DFT results

Task: estimate the DFT (r2SCAN) result for Sn replacing Si at an edge-type threading dislocation with an a-type Burgers vector in SiC (P63mc, No. 186) (4H polytype, Burgers vector 1/3⟨11-20⟩, line along [0001], glide plane (1-100), lowest core structure found, one defect per 10.1 Å of line).
Answer: shortest bond length of Sn at the dislocation core in the 0 charge state 2.13 Å, Loewdin partial charge of the tin atom at the dislocation core, for overall defect charge 0 0.90 e, distance from the dislocation core center to the most stable site, q = 0 0.8 Å and excess Voronoi volume of its most stable site in the clean dislocation core, for charge state 0 36.3 %